First-principles data

Calculations on tetragonal barium peroxide (001) (space group I4/mmm) (t_film = 13.7 Å) with DFT (r2SCAN) yield a mean distance to the nearest neighbour of 1.878 Å, a distance between the film's outermost nuclei of 11.76 Å and a shortest distance between two atoms of 1.479 Å.

Calculations on orthorhombic KNaTe (001) (space group Pnma) (t_film = 9.2 Å) with DFT (r2SCAN) yield a mean distance to the nearest neighbour of 3.157 Å, a distance between the film's outermost nuclei of 7.902 Å and a shortest distance between two atoms of 2.988 Å.

Calculations on monoclinic MoCrSi₂ (001) (space group P2₁) (t_film = 4.7 Å) with DFT (PBEsol) yield a mean distance to the nearest neighbour of 2.329 Å, a distance between the film's outermost nuclei of 2.987 Å and a shortest distance between two atoms of 2.230 Å.

With DFT (r2SCAN), we obtain for tetragonal ordered AlP₀.₄As₀.₆ (100) (space group I4̄m2) (t_film = 5.9 Å) a mean distance to the nearest neighbour of 2.388 Å, a distance between the film's outermost nuclei of 4.440 Å and a shortest distance between two atoms of 2.331 Å.

With DFT (PBE), we obtain for B3 aluminum arsenide (110) (t_film = 12.2 Å) a mean distance to the nearest neighbour of 2.465 Å, a distance between the film's outermost nuclei of 10.61 Å and a shortest distance between two atoms of 2.448 Å.

With DFT (PBE), we obtain for rhombohedral InGaAsSb (112̄0) (space group R3m) (t_film = 8.8 Å) a mean distance to the nearest neighbour of 2.603 Å, a distance between the film's outermost nuclei of 7.751 Å and a shortest distance between two atoms of 2.503 Å.

Calculations on monoclinic ordered Ga₀.₄Al₀.₆Sb (112̄0) (space group Cm) (t_film = 6.5 Å) with DFT (r2SCAN) yield a mean distance to the nearest neighbour of 2.659 Å, a distance between the film's outermost nuclei of 4.886 Å and a shortest distance between two atoms of 2.641 Å.

With DFT (PBEsol), we obtain for hexagonal HfMoN₂ (112̄0) (space group P6̄m2) (t_film = 9.0 Å) a mean distance to the nearest neighbour of 2.040 Å, a distance between the film's outermost nuclei of 7.671 Å and a shortest distance between two atoms of 1.996 Å.

With DFT (PBEsol), we obtain for the (11-20) surface of InGaNSb (space group R3m) (7.8 Å film) a mean distance to the nearest neighbour of 2.139 Å, a distance between the film's outermost nuclei of 7.254 Å and a shortest distance between two atoms of 1.861 Å.

Calculations on the (010) surface of HfZrTiN3 (space group Imm2) (6.7 Å film) with DFT (PBE) yield a mean distance to the nearest neighbour of 2.162 Å, a distance between the film's outermost nuclei of 4.654 Å and a shortest distance between two atoms of 2.040 Å.

Calculations on rhombohedral InNbSi₂ (112̄0) (space group R3m) (t_film = 6.9 Å) with DFT (PBEsol) yield a mean distance to the nearest neighbour of 2.548 Å, a distance between the film's outermost nuclei of 6.277 Å and a shortest distance between two atoms of 2.360 Å.

With DFT (PBEsol), we obtain for N-melilite La₂Si₃N₄O₃ (100) (t_film = 11.7 Å) a mean distance to the nearest neighbour of 1.774 Å, a distance between the film's outermost nuclei of 10.31 Å and a shortest distance between two atoms of 1.578 Å.

Calculations on trigonal TiMoAlC (112̄0) (space group P3̄m1) (t_film = 6.0 Å) with DFT (PBEsol) yield a mean distance to the nearest neighbour of 2.189 Å, a distance between the film's outermost nuclei of 4.771 Å and a shortest distance between two atoms of 1.982 Å.

With DFT (PBEsol), we obtain for tetragonal vanadium disulfide (100) (space group P4₂/mnm) (t_film = 14.2 Å) a mean distance to the nearest neighbour of 2.242 Å, a distance between the film's outermost nuclei of 13.89 Å and a shortest distance between two atoms of 2.178 Å.

With PBE+D3(BJ), we obtain for a sheet of NbSe2 (space group P63/mmc) (3 layers) a mean distance to the nearest neighbour of 2.591 Å, a height between the outermost atoms of 15.62 Å and a mean spacing of the layers of 6.120 Å.

With DFT (PBE), we obtain for rock-salt niobium monocarbide (001) (t_film = 13.4 Å) a mean distance to the nearest neighbour of 2.183 Å, a distance between the film's outermost nuclei of 11.30 Å and a shortest distance between two atoms of 2.074 Å.

Calculations on orthorhombic ordered Na₀.₅Li₀.₅C (100) (space group Imm2) (t_film = 4.1 Å) with DFT (PBE) yield a mean distance to the nearest neighbour of 1.805 Å, a distance between the film's outermost nuclei of 2.513 Å and a shortest distance between two atoms of 1.262 Å.

With DFT-LDA, we obtain for rhombohedral HfZrNi₂Sn₂ (112̄0) (space group R3m) (t_film = 6.4 Å) a mean distance to the nearest neighbour of 2.536 Å, a distance between the film's outermost nuclei of 4.491 Å and a shortest distance between two atoms of 2.484 Å.

With DFT (PBE), we obtain for a (100)-cut slab of AgAl₃ (~10 Å slab cut parallel to {111} of the cubic parent structure, with In occupying the outermost Al sites) a mean distance to the nearest neighbour of 2.830 Å, a height between the outermost atoms of 10.66 Å and a distance from a replaced site to the nearest atom of the rest of the film of 2.835 Å.

With DFT (r2SCAN), we obtain for hexagonal niobium monosulfide (112̄0) (space group P6̄m2) (t_film = 6.5 Å) a mean distance to the nearest neighbour of 2.460 Å, a distance between the film's outermost nuclei of 5.230 Å and a shortest distance between two atoms of 2.411 Å.

Calculations on orthorhombic TaW (010) (space group Cmmm) (t_film = 9.2 Å) with DFT (PBE) yield a mean distance to the nearest neighbour of 2.746 Å, a distance between the film's outermost nuclei of 6.970 Å and a shortest distance between two atoms of 2.698 Å.

Calculations on rhombohedral ScTaPd₂Sn₂ (112̄0) (space group R3m) (t_film = 8.9 Å) with DFT (PBE) yield a mean distance to the nearest neighbour of 2.663 Å, a distance between the film's outermost nuclei of 7.221 Å and a shortest distance between two atoms of 2.569 Å.

Calculations on the (11-20) surface of wurtzite AlP (space group P63mc) (5.8 Å film) with DFT (PBEsol) yield a mean distance to the nearest neighbour of 2.334 Å, a distance between the film's outermost nuclei of 4.220 Å and a shortest distance between two atoms of 2.308 Å.

Calculations on a sheet of GeWTe3 with DFT (PBEsol) yield a mean distance to the nearest neighbour of 2.560 Å, a height between the outermost atoms of 3.579 Å, a lattice constant a of 6.713 Å and a mean distance from W to its 6 nearest neighbours of 2.783 Å.